First-principles data

According to DD-PBE0 on HSE06 geometries, a Co dopant on an Al site in wurtzite AlN [P63mc] (charge +1, spin 5/2, about C3v symmetry, nucleus: Al with 4 N at 1.88 to 1.92 Å, 3.1 Å from the atom with the most spin, mean of 3 alike) has a ²⁷Al nuclear quadrupole coupling constant (NQCC) of 4.26 MHz and a spin density integrated over the atom's Voronoi cell of 0.010 electrons. According to r2SCAN+rVV10, a C atom (bonded to 3 H and C; C-C 1.51 Å) of intact adsorbed Ru(EtCp)2 on adsorbate-free Mo(110) (areal coverage of 0.89 per square nanometer) (remark: partly dissociated, with a bond stretched by over 18%) has a shortest C-H bond distance of 1.09 Å, a d_max(C–H) of 1.11 Å and a z − z(top heavy atom of the adsorbate-free surface) of 3.2 Å. At the DFT (r2SCAN) level, Al on In's site next to Hf on In's site in bixbyite In2O3 [Ia-3] (charge +1, on the In site with 6 O at 2.18 Å and the In site with 6 O at 2.13 to 2.23 Å) (remark: such values missed their lab check, which had only other elements) shows an initial-state In 3d core-level binding energy shift relative to the pristine crystal for an atom 2.7 Å from the defect center of 0.41 eV, an initial-state In 3d core-level binding energy shift relative to the pristine crystal for an atom 3.8 Å from the defect center of 0.29 eV, an initial-state In 3d core-level binding energy shift relative to the pristine crystal for an atom 3.9 Å from the defect center of 0.47 eV, an initial-state In 3d core-level binding energy shift relative to the pristine crystal for an atom 4.5 Å from the defect center of 0.24 eV, an initial-state In 3d core-level binding energy shift relative to the pristine crystal for an atom 4.6 Å from the defect center of 0.24 eV and an initial-state In 3d core-level binding energy shift relative to the pristine crystal for an atom 5.3 Å from the defect center of 0.42 eV. According to RPBE, diffusion of Ti along the boundary of a Σ7 (321)[-111] symmetric tilt bicrystal of fcc Ir (remark: the same calculation in r2SCAN missed its lab check) has an energy of substitutional Ti relative to the lowest-energy Ti configuration there of 0.00 eV and an excess energy of the Ti_Ir–V_Ir defect complex over the most favorable Ti state there of 1.07 eV. According to HISS, H_i defect in amorphous In-Hf-Zn oxide, cation ratio In:Hf:Zn = 3:1:2 (remark: a learned potential made the glass; not checked against measurements) has a std. dev. over sites of the lowest single-hop barrier for the proton to move to another O, charge +1 of 0.25 eV. At the ωB97M-V//ωB97X-D3(BJ) level, the gas-phase addition MoO2(C5H7O2)2 + N2H4 → MoO(NH2NH)(C5H7O2)2(OH) (acac: acetylacetonate) (remark: not checked against measurements) shows a reaction enthalpy ΔHr (298 K) of -12.9 kJ mol⁻¹, a reaction Gibbs free energy (T = 100 °C, p = 1 bar) of 54.4 kJ mol⁻¹, a reaction Gibbs free energy (T = 200 °C, p = 1 bar) of 72.5 kJ mol⁻¹, a reaction Gibbs free energy (T = 300 °C, p = 1 bar) of 90.4 kJ mol⁻¹ and a reaction Gibbs free energy (T = 400 °C, p = 1 bar) of 108.2 kJ mol⁻¹. According to r2SCAN ΔSCF, C on O's site next to Ga on Hf's site in HfZrO4 [Pc] (polar orthorhombic phase, Hf and Zr in alternate (001) planes, charge +3, on the O site with 2 Zr at 2.04 to 2.16 Å and 1 Hf at 2.13 Å, atom: Ga with 4 O at 1.83 to 2.16 Å and 1 C at 1.94 Å, part of the defect) (remark: such values missed their lab check, which had only other elements) has a Ga 2p core-level binding energy shift relative to substitutional Ga on the Hf site in charge state -1 of 0.03 eV, an initial-state component of the Ga 2p XPS chemical shift, referenced to gallium substituting for hafnium in the -1 charge state of 0.23 eV and a final-state component of the Ga 2p CLS (vs. Ga_Hf with q = -1) of -0.20 eV. At the hybrid DFT (HSE06) level, P on N's site next to a vacancy of N in wurtzite GaN [P63mc] (net spin 0 μB at charge +3 and 1 μB at charge +2) (remark: one charge is never the lowest (negative U)) shows a (3+/2+) level relative to the valence band maximum of 0.50 eV and a (3+/2+) level's depth below the conduction band minimum of 2.72 eV. According to optB88-vdW//rev-vdW-DF2, the reaction RhCl(PF3)2* → Rh(PF3)2* + Cl* on Rh(211) precovered with 5.6 Cl per nm² (1.78 nm² cell) (remark: the same calculation in rev-vdW-DF2 missed its lab check on clean surfaces' barriers; the saddle has no imaginary mode on a rigid slab; the clean surface's value is doubtful) has a transition-state energy relative to that on the clean surface, both referenced to the gas phase of 1.42 eV. According to DFT (r2SCAN), cleavage fracture along a (0001) sheet of H_i defects in Ru [P63/mmc] (Γ_H = 7.9 nm⁻² (1 per 2 primitive 2D cells), cell charge q = 0, cleaved between atomic planes spaced by 2.13 Å) has an unrelaxed separation energy at an opening displacement of 2.2 Å of 4.314 J/m² and an unrelaxed cleavage energy at full separation of 4.635 J/m². At the r2SCAN on HSE06 geometries level, S on O's site in wurtzite ZnO [P63mc] (charge +1, spin 1/2, about C1 symmetry, nucleus: Zn with 3 O at 1.93 to 1.94 Å and 1 S at 2.28 Å, 2.28 Å from the atom with the most spin, the higher in isotropic coupling's size of 2 such) (remark: this charge is never the stable one; not fully relaxed; probably depends on the cell's size; sensitive to the k-mesh; the isotropic part lacks core polarization) shows a ⁶⁷Zn Fermi contact parameter a of -9.42 MHz and a ⁶⁷Zn anisotropic hyperfine constant b (A∥ = a + 2b) of 1.78 MHz. At the HISS level, H_i at the SiO2/Al0.25Ga0.75N interface for both polarities of Al0.25Ga0.75N (3.6 Å into the amorphous SiO2 from interface 1, the metal face, (0001), of Al0.25Ga0.75N against SiO2, bonded to 1 O at charge +1, bonded to 1 Si at charge -1, Fermi level at the VBM of Al0.25Ga0.75N, against H2 molecules) (remark: one site in one model; its depth differs with its charge; not checked against measurements) shows an E_form(q = +1) of -2.74 eV. At the binary-encounter-Bethe (BEB) theory on G0W0 levels//ωB97X-D3(BJ) level, gaseous triaz (name: the neutral radical of the 1,3-diisopropyltriazenido ligand) (remark: not checked against measurements) shows a total ionisation cross section σ_ion for 10 eV electrons of 0.202 Å², a total ionisation cross section σ_ion for 12 eV electrons of 0.734 Å², a total ionisation cross section σ_ion for 15 eV electrons of 2.66 Å², a total ionisation cross section σ_ion for 20 eV electrons of 7.67 Å², a total ionisation cross section σ_ion for 30 eV electrons of 15.2 Å² and a total ionisation cross section σ_ion for 50 eV electrons of 21.7 Å². At the LAK on r2SCAN geometries level, a Ga atom (bonded to 4 O; 3.25 Å from the defect) at an O vacancy holding two H (charge 0; as two H on metals; the missing O was bonded to 2 In and 2 Zn; nearest metals Zn at 1.8 Å, In at 2.2 Å, In at 2.4 Å, Zn at 2.6 Å and Ga at 3.3 Å) in amorphous In-Ga-Zn-O (In:Ga:Zn = 1:1:2) (remark: such values missed their lab check; a learned potential made the glass) shows a nuclear quadrupole coupling constant C_Q of ⁷¹Ga of 15.1 MHz. According to PBEsol on rescaled r2SCAN geometries, a He interstitial defect in MoN [Pnma] (helium pressure of 1 bar, provided no compound is formed) (remark: not checked against measurements; the defect's cell may have distorted, which slightly raises its energy) has a common logarithm of the equilibrium He-to-host atom ratio in solid solution at 100 °C of -72.5, a common logarithm of the equilibrium He-to-host atom ratio in solid solution at 400 °C of -43.3 and a common logarithm of the equilibrium He-to-host atom ratio in solid solution at 800 °C of -29.8. At the r2SCAN+rVV10 level, a surface Ta atom (bonded to 3 N, and to 2 C, O and Mo of the adsorbate; level with the adsorbate-free surface's top heavy atom) beside reacted Mo(CO)6 (split into C5MoO5 (on Ta) and CO (on Ta)) on bare θ-TaN(0001), ending in Ta (areal coverage of 1.12 per square nanometer) (remark: the surface is metastable, as it has a lower form; other products may be lower) shows a shortest Ta-N bond distance of 2.17 Å, a d_max(Ta–N) of 2.27 Å, a shortest Ta–C bond length to the adsorbate of 2.03 Å, a longest Ta–C(ads) bond length of 2.26 Å, a d(Ta–O_ads) of 2.23 Å and a d(Ta–Mo_ads) of 2.86 Å. According to HSE06 on r2SCAN+rVV10 geometries, the (11-20) 180° domain wall in wurtzite Al0.583Lu0.417N (armchair domain wall, single random-alloy snapshot (240 sites)) (remark: not checked against measurements) has a domain wall formation energy (DWE) of 184 mJ/m² and an average barrier to domain-wall displacement by one step with the wall constrained to stay planar of 173 mJ/m². At the ωB97M(2) with measured sublimation enthalpies level, the reaction CoCp2(g) + 10 HCOOH(g) → Co(s) + 20 CO(g) + 15 H2(g) (remark: the same calculation in ωB97M-V missed its lab check) shows a reaction enthalpy ΔH at T = 298 K of 14.72 eV. According to DD-PBE0 on HSE06 geometries, Ba on Hf's site next to a vacancy of O in monoclinic HfO2 [P21/c] (charge -1, spin 1/2, on the O site with 3 Hf at a mean 2.08 Å, about C1 symmetry, nucleus: Ba with 8 O at 2.38 to 3.37 Å, part of the defect, 3.54 Å from the atom with the most spin) has a quadrupole coupling constant eQV_zz/h of ¹³⁷Ba of -122 MHz and a spin density integrated over the atom's Voronoi cell of 0.168 electrons. According to DFT (r2SCAN), CuBe [Pm-3m] (under (110)[001] shear, all other stress components relaxed) (remark: past the first instability in r2SCAN) has a d_min(Cu–Be) at peak stress (neighbor pairs of the unstrained lattice) of 2.19 Å, a largest separation of initially neighbouring copper and beryllium atoms at the highest stress reached of 2.67 Å, a d_min(Cu–Cu) at peak stress (neighbor pairs of the unstrained lattice) of 2.51 Å, a maximum Cu-Cu distance at maximum stress among pairs that are neighbors at zero strain of 2.84 Å, a d_min(Be–Be) at peak stress (neighbor pairs of the unstrained lattice) of 2.51 Å and a maximum Be-Be distance at maximum stress among pairs that are neighbors at zero strain of 2.84 Å. According to r2SCAN+rVV10, a 4-atom Mg cluster on TiN(111), with a full layer of NH in the places of the next N (lowest form found, unreacted with the surface) (remark: this method missed its lab check; an idealized termination) has an average adatom–adatom binding energy per atom of the cluster, isolated-adatom reference (positive = attractive) of -0.02 eV, an E_detach (one atom to an isolated adatom) of -0.24 eV, a per-atom energy with the bulk metal as zero of 0.17 eV, an average binding energy per atom of the supported cluster, free-atom reference (positive = bound) of 1.65 eV and an E_2 + E_2 − EN (adsorbed clusters, N the total number of atoms) of -0.23 eV. According to ωB97X-D3(BJ), the vapor-phase conversion of SiBr4 and TiCl4 into SiBr3Cl and TiBrCl3 by exchange of ligands has a ΔS‡ (298 K, 1 bar, singlet path, vs. separated reactants) of -167.8 J/(mol K) and a ΔZPVE from the separated reactants to the singlet TS of 1.8 kJ mol⁻¹. At the r2SCAN on r2SCAN+rVV10 geometries level, the adsorbed product of the step SiH2Cl* → SiH2* + Cl* (earlier: SiH2Cl2 dissociates at its bond to Cl) on adsorbate-free Cu(111) (areal coverage of 1.14 per square nanometer) (remark: the product may have lower forms) shows a work function (WF) of the surface with the adsorbed species of 4.94 eV. According to ωB97M-V/SMD//B3LYP-D4, the aqueous oxidation of the Si-B bond of SiH2(OH)-BH3⁻ (a cluster model of boron-doped silicon) by H2SO5 (3 additional explicit water molecules, 1 M preassociated etchant, stepwise oxidation) (remark: this method missed its lab check) has a relative Gibbs energy of the post-reaction complex (25 °C, separated reactants as zero) of -495.1 kJ mol⁻¹.